Simulation summary

Crystal  Space group  Case  Theory  Cleavage energy [J/m2]
V2PAsS6  Cm  sheet, 2 layers  PBE+D3(BJ)  0.4
TiRhCl6  C2  sheet, thickness of 2 layers  MACE-MPA-0+D3(BJ) (machine-learned potential)  0.3